Task: estimate the GGA-PBEsol result for Mn substituting for Mg (7-fold site) in Mg4PdZn2 (space group R-3m) (1 in 16).
Answer: D(E) averaged from about 0.4 eV below to about 0.4 eV above E_F 0.366 states/eV per atom, spin polarization P close to the Fermi level -11.82 %, net μ_spin per cell 3.846 Bohr magnetons and largest single-site spin moment (m_max) 3.709 Bohr magnetons

Task: estimate the GGA-PBEsol result for Bi substituting for Ti (site 3 of 4) in Ti5Nb3CN7 (space group Cm) (1 in 10).
Answer: D(E) averaged from about 0.4 eV below to about 0.4 eV above E_F 0.390 states/eV per atom

Task: estimate the HISS result for Cu substituting for Ir in CaIr2Al9 (space group P6/mmm) (16.7% Cu).
Answer: D(E) averaged from about 0.4 eV below to about 0.4 eV above E_F 0.195 states/eV per atom

Q: What does vdW-DF2 give for YPo (space group Fm-3m)?
A: The D(E) averaged from about 0.4 eV below to about 0.4 eV above E_F is 0.720 states/eV per atom.

Q: What does GGA-PBEsol give for V2MoAu (space group P4/mmm)?
A: The D(E) averaged from about 0.4 eV below to about 0.4 eV above E_F is 1.071 states/eV per atom.

Task: estimate the N12 result for Sn substituting for Ga in Ta5GaSi2 (space group Fmmm) (1 in 4).
Answer: D(E) averaged from about 0.4 eV below to about 0.4 eV above E_F 0.315 states/eV per atom

Q: What does HSE give for Ga substituting for In (site 2 of 3) in In5Se6 (space group C2/m) (1 in 15)?
A: The D(E) averaged from about 0.4 eV below to about 0.4 eV above E_F is 0.192 states/eV per atom.

Task: estimate the HSE result for MgWRh2 (space group P4/mmm).
Answer: D(E) averaged from about 0.4 eV below to about 0.4 eV above E_F 0.484 states/eV per atom

Q: What does optPBE-vdW give for A15 Cr3Ir?
A: The D(E) averaged from about 0.4 eV below to about 0.4 eV above E_F is 1.452 states/eV per atom.

Task: estimate the HSE result for Ag substituting for Cu in NbCo2Cu (space group Fm-3m) (1 in 8).
Answer: D(E) averaged from about 0.4 eV below to about 0.4 eV above E_F 0.241 states/eV per atom

Q: What does r²SCAN give for Sn substituting for In in ZrPdIn2 (space group P4/mmm) (1 in 16)?
A: The D(E) averaged from about 0.4 eV below to about 0.4 eV above E_F is 0.401 states/eV per atom.

Q: What does SOGGA give for a neutral N-on-C antisite in Hf4Ti2CN5 (space group P3m1) (48-atom cell)?
A: The D(E) averaged from about 0.4 eV below to about 0.4 eV above E_F is 0.304 states/eV per atom.

Task: estimate the TASK result for Ni3O4 (space group Cmmm) (remark: not the ground state; doubtful).
Answer: D(E) averaged from about 0.4 eV below to about 0.4 eV above E_F 0.830 states/eV per atom

Task: estimate the r²SCAN result for Ru substituting for Fe in Fe2Co3Ni3 (space group P-1) (1 in 8).
Answer: D(E) averaged from about 0.4 eV below to about 0.4 eV above E_F 0.905 states/eV per atom, spin polarization P close to the Fermi level -65.00 %, net μ_spin per cell 49.72 Bohr magnetons and largest single-site spin moment (m_max) 2.761 Bohr magnetons

Q: What does OFR2 give for Sn substituting for As (next to 1 As and 3 Re) in Re3As7 (space group Im-3m) (1 in 28)?
A: The D(E) averaged from about 0.4 eV below to about 0.4 eV above E_F is 0.418 states/eV per atom.

Q: What does GGA-PBEsol give for a neutral missing Hf atom in Hf4CuGa (space group P4/mcc) (24-atom cell)?
A: The D(E) averaged from about 0.4 eV below to about 0.4 eV above E_F is 1.017 states/eV per atom.